Compound & Symmetry & Method & Remark & Theoretical energy band gap [eV] & lab value \\
\hline
Ba-Ir-Pt-Ga compound Ba2IrPtGa2 & P4mm, no. 99 & r2SCAN+rVV10 & - & 0.0 & - \\
actinium bismuth iodide Ac2BiI2 & P-3m1, no. 164 & vdW-DF3-opt2 & - & 0.0 & - \\
europium nickel germanide EuNiGe2 & Cmcm, no. 63 & DFT-r2SCAN & - & 0.0 & - \\
Y2CI2 & R-3m & DFT-HSE06 & - & 1.1 & - \\
yttrium tungsten oxide Y2WO6 & Ccce, no. 68 & DFT-HSE06 & - & 4.3 & - \\
uranium ruthenium antimonide URuSb2 & P4/nmm, no. 129 & DFT-r2SCAN & - & 0.0 & - \\
Nb3Mo2Si3 & P63/mcm & DFT-r2SCAN & - & 0.0 & - \\
Na3RhF6 & P21/c & DFT-HSE06 & - & 4.7 & - \\
thulium copper telluride TmCuTe2 & P3m1, no. 156 & DFT-HSE06 & 4f levels left out & 1.2 & - \\
Ba3V2O8 & R-3m & GW (G₀W₀@r2SCAN) & - & 6.2 & optical gap 4.0 eV (rhombohedral, fundamental absorption boundary, optical absorption) \\
La2NiC2 & I4/mmm & DFT-r2SCAN & - & 0.0 & - \\
Pt2TeSeS2 & Pmc2_1, no. 26 & DFT-HSE06 & - & 0.4 & - \\
rutile VO2 & P4_2/mnm, no. 136 & DFT-HSE06 & - & 0.1 & VO2 (phase not stated): band gap 0.67 eV (semiconducting state, below transition) \\
La-Mg-Ru compound LaMg3Ru2 & P6/mmm, no. 191 & DFT-r2SCAN & - & 0.0 & - \\
RhBO3 & R-3c, no. 167 & DFT-HSE06 & - & 3.1 & - \\
B2 ScIr & Pm-3m, no. 221 & DFT-PBE & - & 0.0 & - \\